Compound  Space group  System  Method  Remark  Work function φ [eV]
Ti3V2C5  -  (010) film, about 8 Å thick, with Ta for the outermost Ti  DFT-PBEsol  -  3.8
CaAu2In  P63/mmc  (10-10) surface, 12.2 Å film  DFT-HSE06  -  3.5
IrCo  P-3m1  (10-10) surface, 4.6 Å film  DFT-r2SCAN  doubtful  5.2
ordered ScPtGa1.5Al0.5  Cm  (010) face, 4.2 Å film  DFT-PBEsol  -  4.3
Ta8Pd  I4/mmm  (100) face, 14.4 Å film  DFT-r2SCAN  -  3.9
Mg2NiGa3  -  (010) slab, about 8 Å thick (on the ordered crystal's own axes), with Li for the outermost Mg  DFT-r2SCAN  -  3.3
Cr2As  P4/nmm  (100) face, 5.2 Å film  MS0  doubtful  4.2
Hf2AgCu  P4mm  (110) face, 7.0 Å film  DFT-HSE06  -  4.2
AgSO4  I-4  (100) face, 8.8 Å film  DFT-r2SCAN  -  7.5
CoPt  P4/nmm  (100) face, 10.7 Å film  DFT-HSE06  -  4.7
Pd2Au2Al  I4/mmm  (110) face, 8.2 Å film  HISS  -  4.9
Ti6CuTe2  -  (10-10) slab, about 12 Å thick (on the ordered crystal's own axes), with V for the outermost Ti  DFT (LDA)  -  3.6
PtSe2  R-3m  sheet, 5 layers  rVV10  -  5.0
Ta11Ru  Immm  (001) face, 6.9 Å film  DFT-r2SCAN  -  4.8
Ti5NbAl6  Immm  (001) face, 11.9 Å film  HSEsol  -  4.1
ScNb2O6  P21/c  (001) surface, 5.7 Å film  DFT-PBEsol  -  4.9
SrRuZnP  P4/nmm  (100) face, 11.8 Å film  DFT-r2SCAN  -  3.5
Mg8Bi  I4/mmm  (100) surface, 19.4 Å film  WC  -  2.9
CoCu4Al5  C2/m  (100) face, 20.0 Å film  DFT-HSE06  -  4.1
Nb4GaSb2  I4/mcm  (101) surface, 6.7 Å film  DFT-HSE06  -  4.1
Ti2NbSb  P4/mmm  (110) surface, 7.3 Å film  TM  -  4.2
RuPdZnGa  F-43m  (110) face, 8.5 Å film  r2SCAN+rVV10  -  4.8
CoPTe  P21/c  (001) face, 11.5 Å film  DFT-r2SCAN  -  4.8
ScPd4Au3  I4/mmm  (100) face, 4.1 Å film  HISS  -  4.9